Computed values

| crystal | space group | case | experimental value | theory | remark | enthalpy of formation [eV/atom] |
|---|---|---|---|---|---|---|
| FeNb2Pd | No. 123 | - | - | HSE06 | doubtful: it includes the strain energy of another functional's geometry | 0.11 |
| CuGeO3 (copper germanate) | No. 12 | - | - | r2SCAN | not the ground state; doubtful: it includes the strain energy of another functional's geometry | -1.32 |
| MoRhTi3 | No. 63 | - | - | HSE06 | doubtful: it includes the strain energy of another functional's geometry | -0.49 |
| MnPSe4 | C2/m | sheet, 1 layer | - | SevenNet-0 (machine-learned potential) | doubtful: it includes the strain energy of another functional's geometry | -0.10 |
| NbSn2ReSe8 | Cm | - | - | rev-vdW-DF2 | - | -0.28 |
| Mo2Nb2S3Se5 | No. 8 | 2D slab, 1-layer-thick film | - | r2SCAN+rVV10 | - | -0.91 |
| Ir6Zn5Ge | Cmmm | - | - | HSE06 | doubtful: it includes the strain energy of another functional's geometry | -0.33 |
| AlAsB2P2 | No. 119 | - | - | r2SCAN | - | -0.26 |
| NZnZr2 | No. 63 | - | - | optPBE-vdW | - | -1.11 |
| Hf2Ir | No. 139 | - | - | PET-OMAD-S (machine-learned potential) | - | -0.65 |
| Cs4Na4Tl4Bi3Sb | R3m | - | - | PBEsol+D3(BJ) | doubtful: it includes the strain energy of another functional's geometry | -0.31 |
| VMo | Pm-3m | - | - | r2SCAN+rVV10 | doubtful: it includes the strain energy of another functional's geometry | -0.13 |
| MgN2Zr | No. 141 | - | - | r2SCAN | - | -1.61 |
| Li2S4SiZn | No. 82 | - | - | HSE06 | - | -1.15 |
| β-magnesium molybdate | No. 12 | - | formation enthalpy -1400.4 kJ/mol (monoclinic, 298 K) | BLYP | doubtful: it includes the strain energy of another functional's geometry | -2.49 |
| Rb2TeBr4I2 | I4/m | - | - | PET-MAD-S 1.6 (machine-learned potential) | - | -1.23 |
| Ni5Ta | No. 65 | - | - | HSE06 | doubtful: it includes the strain energy of another functional's geometry | -0.12 |
| Zr2PtPd | Pmn21 | - | - | r2SCAN | - | -0.95 |
| CdCsPbRb | No. 40 | - | - | TPSS | doubtful: it includes the strain energy of another functional's geometry | -0.11 |
| In2NiPdSr2 | No. 31 | - | - | PBEsol | - | -0.45 |
| InMgPt | No. 216 | - | - | PET-OMat-S (machine-learned potential) | - | -0.60 |
| C3OTi4 | No. 166 | - | - | r2SCAN | - | -1.53 |
| ZrV3C4 | R-3m | - | - | r2SCAN+SOC | doubtful: it includes the strain energy of another functional's geometry | -0.62 |
| Cu3Ir2Ru3 | No. 164 | - | - | PBEsol | - | 0.11 |
| Sn4Y3 | No. 63 | - | - | LDA | doubtful: it includes the strain energy of another functional's geometry | -0.76 |
| CoRhSe4Ti | No. 8 | - | - | HSE06 | doubtful: it includes the strain energy of another functional's geometry | -0.91 |
| Ca2NiSi3 | No. 189 | - | - | SevenNet-l3i5 (machine-learned potential) | - | -0.50 |
| Ag3CoTi4 | No. 21 | - | - | MACE-MPA-0 (machine-learned potential) | - | 0.11 |
| HfTiIr2Ni4Ge4 | I4mm | - | - | r2SCAN+rVV10 | - | -0.38 |
| Ag5Sn | No. 65 | - | - | PBEsol | - | -0.02 |
| Cd2P4Sr3 | No. 12 | - | - | r2SCAN | - | -0.96 |
| NbWS2Te2 | Cm | - | - | rVV10 | - | -0.60 |